SbTe [P-3m1], Re_Sb defect (site 2 of 3), 1 in every 18 substituted | r2SCAN (remark: doubtful) | net spin magnetisation per cell: 0.500 μB | maximum spin magnetic moment on a single atom: 0.282 μB
Ba2SrB2O6 [R-3m], Si substituting for B, 1 in 8 | PBEsol | net spin magnetisation per cell: 1 μB | maximum spin magnetic moment on a single atom: 0.072 μB
Al3InTe4 [P6_3mc], Si_Al defect (site 2 of 3), 1 in every 18 substituted | MS1 (remark: doubtful: the moment doesn't fit the electron count, so bands are partly filled on this k-mesh) | net spin magnetisation per cell: 0.591 μB | maximum spin magnetic moment on a single atom: 0.020 μB
Mo2S3Se [R3m], I_Se defect (site 1 of 2), 1 in every 6 substituted | r2SCAN+D3(BJ) (remark: doubtful: the moment doesn't fit the electron count, so bands are partly filled on this k-mesh) | net spin magnetisation per cell: 0.625 μB | maximum spin magnetic moment on a single atom: 0.110 μB
H2CuFe2As2O10 [P-1], neutral Cu_i defect, supercell of 34 atoms | r2SCAN+rVV10 (remark: not the ground state) | net spin magnetisation per cell: 21 μB | maximum spin magnetic moment on a single atom: 3.975 μB
Bi2Pd4Hf3Sb2 [Fmm2], vanadium on the hafnium site (site 2 of 2), 1 in every 9 substituted | r2SCAN+D3(BJ)-ATM | net spin magnetisation per cell: 1 μB | maximum spin magnetic moment on a single atom: 1.995 μB
Al2Mg2Se5 [P-3m1], Sn_Al defect, 1 in every 8 substituted | r2SCAN (remark: doubtful: the moment doesn't fit the electron count, so bands are partly filled on this k-mesh) | net spin magnetisation per cell: 0.555 μB | maximum spin magnetic moment on a single atom: 0.121 μB
SnAg2CaS4 [I-42m], N_S defect, 1 in every 16 substituted | LDA (remark: doubtful: the moment doesn't fit the electron count, so bands are partly filled on this k-mesh) | net spin magnetisation per cell: 0.851 μB | maximum spin magnetic moment on a single atom: 0.357 μB